DFT results

formula & symmetry & case & theory & result \\
\hline
La$_{3}$Si$_{4}$Sn$_{2}$ & C2/m & - & PET-OMat-S (machine-learned potential) & G$_{Hill}$ 22.78 GPa; Young's modulus E in the Hill approximation 60.76 GPa; Poisson's ratio ν$_{H}$ in the Hill approximation 0.333; speed of sound (longitudinal, polycrystalline) 4.011 km s⁻¹; isotropic aggregate V$_{S}$ 2.005 km s⁻¹; Debye temperature from elastic constants 229.2 K \\
Lu$_{3}$NiGa$_{2}$Mg$_{3}$ & P$\bar{6}$2m & - & PET-OMat-S (machine-learned potential) & G$_{Hill}$ 33.17 GPa; Young's modulus E in the Hill approximation 84.93 GPa; c$_{11}$ 103.1 GPa; c$_{12}$ 30.41 GPa; c$_{13}$ 58.42 GPa; c$_{33}$ 79.07 GPa \\
Mg$_{2}$Zn$_{4}$SeTe$_{5}$ & P3m1 & on the lattice of Cd2Zn4SeTe5 & PET-OMat-S (machine-learned potential) & G$_{Hill}$ 16.92 GPa; Young's modulus E in the Hill approximation 43.91 GPa; c$_{11}$ 61.41 GPa; c$_{12}$ 23.97 GPa; c$_{13}$ 20.43 GPa; c$_{33}$ 72.76 GPa \\
Cu$_{2}$AlInO$_{4}$ & R$\bar{3}$m & - & SevenNet-l3i5 (machine-learned potential) & G$_{Hill}$ 46.82 GPa; Young's modulus E in the Hill approximation 126.9 GPa; c$_{11}$ 184.4 GPa; c$_{12}$ 93.30 GPa; c$_{13}$ 104.1 GPa; c$_{33}$ 442.2 GPa \\